Within the Boltzmann equation for a metal (r2SCAN, scaled by Ziman's formula, with PBEsol's spin-orbit correction), NaAc3Se4 (space group Pm-3m) is found to have an electrical resistivity due to phonon scattering at 77 K in the Ziman approximation, using r2SCAN with any correction for spin-orbit interaction of 4.52 micro-ohm cm. Within the Boltzmann equation for a metal (r2SCAN, scaled by Ziman's formula, with PBEsol's spin-orbit correction), TiTe3 (space group P21/m) is found to have an electrical resistivity due to phonon scattering at 77 K in the Ziman approximation, using r2SCAN with any correction for spin-orbit interaction of 20.76 micro-ohm cm.